compound  case  theory  remark  result
CH3N(CH2)CH2CH2N(CH3)CH3 adsorbed on Al/Ni-terminated NiAl(110)  -  rev-vdW-DF2  -  net Bader charge of the adsorbate -0.56 e; ΔΦ<sub>ads</sub> at an area of 0.94 nm² per adsorbate -1.77 eV; maximum harmonic vibrational wavenumber of the adsorbate 3034 cm-1
atomic H on O-precovered Mo(110) (15.2 O/nm²)  1.12 nm² cell  rev-vdW-DF2  the surface itself rearranges  net Bader charge of the adsorbate -0.48 e; adsorption-induced work function change -0.01 eV; maximum harmonic vibrational wavenumber of the adsorbate 1575 cm-1
HNEtMe adsorbed on bare C54-TiSi2(001)  coverage 0.64 per nm², intact  r2SCAN+rVV10  the thin slab distorts; the surface is metastable, as it has a lower form  net Bader charge of the adsorbate -0.02 e; work function change upon adsorption -0.56 eV
Rh(CH<sub>2</sub>CHCHCH)(ads) on Rh(111)  -  rev-vdW-DF2  -  net Bader charge of the adsorbate -0.16 e; ΔΦ<sub>ads</sub> at an area of 1.01 nm² per adsorbate -0.89 eV; maximum harmonic vibrational wavenumber of the adsorbate 3034 cm-1
CH<sub>3</sub>CH(CH<sub>3</sub>)N(ads) on Ni(111)  -  rev-vdW-DF2  -  net Bader charge of the adsorbate -0.52 e; ΔΦ<sub>ads</sub> at an area of 0.85 nm² per adsorbate -0.72 eV; maximum harmonic vibrational wavenumber of the adsorbate 3015 cm-1
H2O adsorbed on bare NiO(100)  coverage 0.73 per nm², intact  r2SCAN+rVV10  no Hubbard U  net Bader charge of the adsorbate 0.04 e; shift in the local vacuum level above the surface upon adsorption -0.08 eV; adsorbate spin magnetic moment from Hirshfeld partitioning (absolute value) 0.03 μB
CCH<sub>2</sub>CH<sub>2</sub>C(ads) on O-precovered Ir(111) with an O areal density of 5.8 × 10^14 cm⁻²  1.03 nm² cell  rev-vdW-DF2  -  net Bader charge of the adsorbate -0.38 e; adsorption-induced work function change -0.85 eV; maximum harmonic vibrational wavenumber of the adsorbate 2988 cm-1
RuCpEt(CO)2 adsorbed on amorphous Al2O3 with 7.2 OH per nm²  coverage 0.90 per nm², intact  r2SCAN+rVV10  one small patch, and a learned potential made the glass; the surface is metastable, as it has a lower form  net Bader charge of the adsorbate 0.00 e; shift in the local vacuum level above the surface upon adsorption -0.46 eV
Zr(NMe2)4 adsorbed on TiN(111), with a full layer of O in the places of the next N, and H on one O in three  coverage 0.62 per nm², intact  r2SCAN+rVV10  an idealized termination; at best metastable, as a reacted form is lower in r2SCAN+rVV10  net Bader charge of the adsorbate 0.02 e; work function change upon adsorption 0.16 eV
CCHCHCHCC(ads) on Ru(0001)  -  rev-vdW-DF2  -  net Bader charge of the adsorbate -1.14 e; ΔΦ<sub>ads</sub> at an area of 1.02 nm² per adsorbate -0.59 eV; maximum harmonic vibrational wavenumber of the adsorbate 3072 cm-1
atomic Si adsorbed on Si-terminated tetragonal MoSi2(112) precovered with 16.9 Si per nm²  1.24 nm² cell  rev-vdW-DF2  the surface itself rearranges; the layer rearranges into a lower form than its reference  net Bader charge of the adsorbate 0.14 e; adsorption-induced work function change 0.16 eV; maximum harmonic vibrational wavenumber of the adsorbate 279 cm-1
cyclo-CCHCHCHCH/NiSi(111) (Ni/Si termination)  -  rev-vdW-DF2  -  net Bader charge of the adsorbate -1.21 e; ΔΦ<sub>ads</sub> at an area of 1.16 nm² per adsorbate -0.50 eV; maximum harmonic vibrational wavenumber of the adsorbate 3130 cm-1
SiHF<sub>2</sub> adsorbed on the Si-terminated CoSi<sub>2</sub>(111) surface  -  rev-vdW-DF2  -  net Bader charge of the adsorbate -0.07 e; ΔΦ<sub>ads</sub> at an area of 1.12 nm² per adsorbate 0.46 eV; maximum harmonic vibrational wavenumber of the adsorbate 2115 cm-1
butanal adsorbed on bare β-Mo2N(001)  coverage 0.69 per nm², intact  r2SCAN+rVV10  the surface is metastable, as it has a lower form  net Bader charge of the adsorbate -0.93 e; work function change upon adsorption -0.30 eV
O2 adsorbed on amorphous SiO2 with 2.1 OSiMe3 and 2.1 OH per nm²  coverage 0.69 per nm², intact  r2SCAN+rVV10  one small patch, and a learned potential made the glass; the surface is metastable, as it has a lower form; at best metastable, as a reacted form is lower in r2SCAN+rVV10  net Bader charge of the adsorbate -0.01 e; shift in the local vacuum level above the surface upon adsorption 0.02 eV; adsorbate spin magnetic moment from Hirshfeld partitioning (absolute value) 1.98 μB
Rh(acac)3 on an unpassivated Cu(111) surface  coverage 0.67 per nm², intact  r2SCAN+rVV10  -  net Bader charge of the adsorbate -0.07 e; work function change upon adsorption -1.34 eV